| Crystal | Case | Theory | Remark | Length of the shortest silicon–silicon bond [Å] | Largest bond length d(Si–Si) [Å] | Surface–adsorbate Si–O bond length [Å] |
|---|---|---|---|---|---|---|
| Si(100)-(2×1), with one F on each dimer atom | surface Si atom (bonded to 2 Si, and to O of the adsorbate; 1.4 Å below the adsorbate-free surface's top heavy atom) beside intact adsorbed MoO2Cl2, coverage 0.85 per nm² | r²SCAN+rVV10 | a bond of the surface opens | 2.34 | 2.35 | 1.68 |